Computed values

When the ligand transfer F* + AlCl(CH3)2 → CH3* + AlFCl(CH3), which hands CH3 to a top Sc atom (originally bonded to 6 F) on ScF3(100) surface at a six-coordinate site (lateral cell area of 1.62 nm²) is calculated with r²SCAN+rVV10, the bond length of the newly formed C–Sc bond in the product state is 2.17 Å.